{"compound": "rhombohedral KNbO3", "space_group": "R3m", "system": "-0.5% uniaxial strain along [11-20]", "method": "GW (G0W0@PBE)", "calculated minimum direct energy gap [eV]": 4.696}
{"compound": "AlGaAsSb", "space_group": "P3m1", "system": "-1.6% biaxial strain in the (0001) plane", "method": "HSE06@PBE", "calculated minimum direct energy gap [eV]": 0.850}
{"compound": "lead zirconium oxide PbZrO₃", "space_group": "P4mm", "method": "LDA", "calculated minimum direct energy gap [eV]": 2.574}
{"compound": "SnSiGe2O8", "space_group": "P-1", "system": "+1% biaxial strain in the (001) plane, other dimensions held", "method": "HSE06@PBE", "calculated minimum direct energy gap [eV]": 3.518}